With r²SCAN+rVV10, we obtain for AlCd2AgTe4 (I-4, no. 82) a shear modulus μ of 15 GPa and a Young's modulus (Y) of 40 GPa. Calculations on the (001) surface of Ag2Te2S (C2/m) with the study of adsorption in BEEF-vdW (on RPBE's structures) yield a BEEF-vdW ensemble uncertainty in the H adsorption energy of 0.09 eV, a BEEF-vdW ensemble uncertainty in the S adsorption energy of 0.14 eV and a spread of the difference between the H* and S* binding energies across the BEEF-vdW ensemble of 0.12 eV.